Formula & Symmetry & Functional & Mean interband ε2 from 800 to 2500 nm \\
\hline
Sc3SbTe2 & C2/c & r²SCAN+rVV10 & 5.3 \\
Y2IrAl8 & P4/mmm & r2SCAN & 26 \\
tetragonal Sc$_3$Rh$_2$In & P4/mmm, #123 & r2SCAN & 36 \\
TiRhPtCu & Pmmm & r2SCAN & 25 \\
tetragonal La$_2$Ir$_4$AlSn$_3$ & P-4m2, #115 & r2SCAN & 31 \\
orthorhombic MnCoSi & Pnma, #62 & r2SCAN & 24 \\
monoclinic Sc$_2$W$_3$Si$_4$ & P2$_1$/c, #14 & r2SCAN & 37 \\
hexagonal ReTc$_2$N & P-6m2, #187 & r2SCAN & 21 \\
tetragonal Sc$_4$Ag$_3$ & I4/mmm, #139 & r2SCAN & 24 \\
orthorhombic CoNbTe$_5$ & Cmcm, #63 & r²SCAN+rVV10 & 21 \\
orthorhombic Mg$_2$RuZn & Imm2, #44 & r2SCAN & 20 \\
monoclinic TaIr & P2$_1$/m, #11 & r2SCAN & 24 \\
tetragonal Pu$_5$Si$_3$ & I4/mcm, #140 & r2SCAN & 28 \\
Dy5Si3B & P63/mcm & r2SCAN & 25 \\
rhombohedral Th$_2$PbC & R-3m, #166 & r2SCAN & 23 \\
monoclinic SrPd$_4$Ge & C2/m, #12 & r2SCAN & 35 \\
tetragonal Ta$_2$RuAu & I4/mmm, #139 & r2SCAN & 27 \\
orthorhombic Ba$_3$Ag$_4$Bi$_4$ & Immm, #71 & r²SCAN+rVV10 & 9.7 \\
hexagonal Y$_2$Ir$_3$Si & P6$_3$/mmc, #194 & r2SCAN & 39 \\
tetragonal Pd$_5$CuZn$_4$ & P4/mmm, #123 & r2SCAN & 23 \\
LaRhSn & C2/m & r2SCAN & 28 \\
ZrPtGa & P-62c & r2SCAN & 24 \\
tetragonal Mg$_7$Ag & I4/mmm, #139 & r2SCAN & 47 \\
tetragonal SrZn$_2$Si$_2$ & I4/mmm, #139 & r2SCAN & 8.2 \\